Calculated properties

Q: What does r²SCAN give for a Sb(Nb) center (site 1 of 2) in ZrNb2VN4 (Pmm2, orthorhombic) (dopant: Sb, 25%)?
A: The DOS within ~0.4 eV of EF is 0.335 states/eV per atom.

Task: estimate the HSEsol+SOC result for Ga substituting for Zn (site 2 of 3) in Ca5Zn3 (Fmmm) (1 in 12).
Answer: DOS within ~0.4 eV of EF 0.669 states/eV per atom

Task: estimate the optPBE-vdW result for Ba2IrAu (R3m, rhombohedral).
Answer: DOS within ~0.4 eV of EF 0.756 states/eV per atom

Q: What does PBEsol give for PtAgCu5Al (R3m)?
A: The DOS within ~0.4 eV of EF is 0.354 states/eV per atom.

Q: What does HSE12 give for MgAuSb (I-4m2) (under -2% of biaxial strain in the (001) plane)?
A: The DOS within ~0.4 eV of EF is 0.091 states/eV per atom.

Q: What does HSE12 give for a Ni(Al) center in Ti4AlC3 (P6_3/mmc, hexagonal) (dopant: Ni, 25%)?
A: The DOS within ~0.4 eV of EF is 0.207 states/eV per atom.

Task: estimate the r²SCAN result for a Hf(Ta) center (site 2 of 3) in Ta6NbN7 (Pm, monoclinic) (1 of 12 replaced).
Answer: DOS within ~0.4 eV of EF 0.233 states/eV per atom

Task: estimate the r²SCAN result for TaMnIrRh (I-4m2, tetragonal) (remark: doubtful: it relaxed to a cell whose proportions differ from the given one's by over 8%).
Answer: DOS within ~0.4 eV of EF 0.476 states/eV per atom and largest atomic spin magnetic moment 4.045 Bohr magnetons

Task: estimate the r²SCAN result for a Ta(Ti) center (15-fold site) in Ti5Sn3 (P6_3/mcm, hexagonal) (1 of 20 replaced).
Answer: DOS within ~0.4 eV of EF 0.856 states/eV per atom

Q: What does LDA give for an As(Ge) center in Mg3PdAl3Ge2 (P-62m, hexagonal) (dopant: As, 8.33%)?
A: The DOS within ~0.4 eV of EF is 0.231 states/eV per atom.

Task: estimate the HISS+SOC result for an As(Si) center in Y2PtSi3 (P6/mmm, hexagonal) (1 of 12 replaced).
Answer: DOS within ~0.4 eV of EF 0.243 states/eV per atom

Task: estimate the OFR2 result for PtIn6 (P4/mmm, tetragonal).
Answer: DOS within ~0.4 eV of EF 0.471 states/eV per atom

Task: estimate the r²SCAN result for an Ir(Co) center in Ca2CoNiN2 (Pmmm, orthorhombic) (1 of 4 replaced) (remark: doubtful: the cells may be in different spin or electronic states, so their differences needn't come from the stated change).
Answer: DOS within ~0.4 eV of EF 0.415 states/eV per atom

Task: estimate the HSE06 result for TiIr2Al8 (Immm, orthorhombic) (remark: doubtful: the average over energy may be far from the value at the Fermi level itself, and can even change the other way).
Answer: DOS within ~0.4 eV of EF 0.240 states/eV per atom

Q: What does BEEF-vdW give for a neutral B(i) center in Ca2Au3Zn4Sn (P-4m2, tetragonal) (30-atom host supercell)?
A: The DOS within ~0.4 eV of EF is 0.398 states/eV per atom.

Task: estimate the mBEEF result for a Nb(Cu) center in Cu3AsS4 (P-43m, cubic) (1 of 12 replaced) (remark: doubtful: the average over energy may be far from the value at the Fermi level itself, and can even change the other way).
Answer: DOS within ~0.4 eV of EF 0.329 states/eV per atom

Task: estimate the r²SCAN result for a neutral B(i) center in Au2Ag3 (C2/m, monoclinic) (30-atom host supercell).
Answer: DOS within ~0.4 eV of EF 0.272 states/eV per atom

Task: estimate the OFR2 result for V4CoOs3 (Im-3m, cubic).
Answer: DOS within ~0.4 eV of EF 0.905 states/eV per atom, degree of spin polarisation around EF 31.68 % and largest atomic spin magnetic moment 1.485 Bohr magnetons

Task: estimate the PBEsol result for a Co(Ru) center (next to 4 Mo, 4 Ni and 4 Ru) in MoRu4Ni3 (Pmm2, orthorhombic) (1 of 16 replaced).
Answer: DOS within ~0.4 eV of EF 1.210 states/eV per atom

Q: What does r²SCAN give for MnCoNi2 (P4/mmm, tetragonal)?
A: The DOS within ~0.4 eV of EF is 0.615 states/eV per atom, the degree of spin polarisation around EF is -44.82 % and the largest atomic spin magnetic moment is 3.610 Bohr magnetons.

Task: estimate the r2SCAN+rVV10+SOC result for Hf substituting for Y in Y2IrNi (Fm-3m) (1 in 16).
Answer: DOS within ~0.4 eV of EF 0.553 states/eV per atom

Q: What does HSE06 give for a neutral Sr(i) center in Sr2MgAu3Al4 (P-4m2, tetragonal) (30-atom host supercell)?
A: The DOS within ~0.4 eV of EF is 0.364 states/eV per atom.

Q: What does N12 give for a neutral Ag(Sn) center (site 2 of 3) in La2AgAu3Sn4 (P-4m2, tetragonal) (30-atom host supercell)?
A: The DOS within ~0.4 eV of EF is 0.486 states/eV per atom.

Task: estimate the LDA result for BaLaTe2 (P4/mmm, tetragonal).
Answer: DOS within ~0.4 eV of EF 0.639 states/eV per atom

Q: What does HSE06 give for a neutral Mg(Sc) center in MgScAu2 (P6_3/mmc, hexagonal) (32-atom host supercell)?
A: The DOS within ~0.4 eV of EF is 0.433 states/eV per atom.

Q: What does PBEsol give for a neutral H interstitial in Ge7Si4C (Cm) (36-atom cell)?
A: The DOS within ~0.4 eV of EF is 0.118 states/eV per atom.

Task: estimate the r²SCAN result for Ni3InC (R-3m, rhombohedral).
Answer: DOS within ~0.4 eV of EF 0.477 states/eV per atom

Task: estimate the vdW-DF-cx result for Hf2ZnC (P6_3/mmc, hexagonal).
Answer: DOS within ~0.4 eV of EF 0.592 states/eV per atom

Q: What does HSE06 give for TiNbWAl5 (P4/mmm)?
A: The DOS within ~0.4 eV of EF is 0.387 states/eV per atom.

Q: What does PBEsol give for a neutral v(Ga) center (site 2 of 4) in AgIn2Ga9 (P4/mmm, tetragonal) (24-atom host supercell)?
A: The DOS within ~0.4 eV of EF is 0.395 states/eV per atom.

Q: What does N12 give for a Si(Ga) center in CaRh2GaGe (I4mm, tetragonal) (1 of 5 replaced)?
A: The DOS within ~0.4 eV of EF is 0.402 states/eV per atom.

Task: estimate the r²SCAN result for a neutral Ru-on-Al antisite (site 1 of 2) in Ti5Ru8Al3 (P2/m) (32-atom cell).
Answer: DOS within ~0.4 eV of EF 0.422 states/eV per atom